First-principles data

When rhombohedral LaY$_{2}$B$_{6}$ [R$\bar{3}$m] is calculated with RPA@r2SCAN (remark: doubtful: it includes the strain energy of another functional's geometry), the mixing energy relative to YB$_{2}$ and LaB$_{2}$ in the P6/mmm structure is 38.58 meV atom⁻¹.